Computed values

1. trigonal Sc2GaAl3N6 [P3m1]: N12 harmonic average of the effective mass of holes over crystal directions 0.672 m0
2. W [Im-3m], +1.5% uniaxial strain along [110]: PET-MAD-S 1.6 (machine-learned potential) energy difference ΔE with respect to the unstrained lattice 3.296 meV atom⁻¹, uniaxial stress σ (positive in tension) 4.524 GPa
3. hexagonal MnCuGa [P6_3/mmc]: PBEsol stiffness matrix element C13 58.99 GPa, stiffness matrix element C33 274.4 GPa, stiffness matrix element C44 56.91 GPa, largest atomic spin magnetic moment 2.910 μ_B, polycrystalline Poisson's ratio ν (Hill average) 0.273, longitudinal acoustic velocity (polycrystalline average) 5.310 km s⁻¹
4. tetragonal PtNi2Al [I-4m2]: MACE-MPA-0 (machine-learned potential) B0 196 GPa